With r2SCAN, we obtain for SnPbSi<sub>2</sub>Ge<sub>4</sub> (space group I-4) a formation energy referenced to the I-42d phases of SnSiGe<sub>2</sub> and PbSiGe<sub>2</sub> of 2.104 meV/atom.